formula, symmetry, system, measured, theory, ΔHf [eV per atom]
PBr4, R-3m, -, -, r²SCAN+D4, -0.30
K2SiP2, Ibam, -, -, r2SCAN, -0.62
BaThOs4P4, P4/mmm, -, -, r2SCAN, -0.78
C4O2N4S2, C2/m, -, -, r²SCAN+D4, 0.01
Cr3TeBr4Cl3, P3m1, -, -, r²SCAN+rVV10, -1.16
CaTa2O6, Pmc21, -, -, r2SCAN, -3.26
NaVO2, P3m1, -, -, r2SCAN, -2.38
TlFeO2, R3, -, -, r²SCAN+U, -1.29
α-FeO(OH), -, -, "formation enthalpy -559.8 kJ/mol (α, 298 K)", r²SCAN+U, -1.49
HfTi2Nb5P, Cmcm, no spin, -, r2SCAN, -0.39
CsCrWCl6, Cm, -, -, HSE06, -1.36
Na2(OH)2·H2O, Amm2, -, -, r²SCAN+D3, -1.31
ZnVO3, Pnma, -, -, r2SCAN, -2.20
GaCrO3, Pnma, -, -, r²SCAN+U, -2.16
LiMn2C2, I4/mmm, -, -, r2SCAN, 0.17
LiZr2P2N, P-3m1, -, -, r2SCAN, -1.13